First-principles data

When alpha-quartz GeO2 (P3121) (-3% uniaxial strain along [0001], other dimensions held) is calculated with GGA-PBEsol, the effective mass of electrons is 0.40 mₑ.

We ran SCAN+rVV10 on P (Pm-3m) (at 10 GPa) and found that its N(E) within ~0.2 eV of EF is 0.271 states/eV per atom and its Fermi-surface average of vF is 16.96 10⁵ m/s.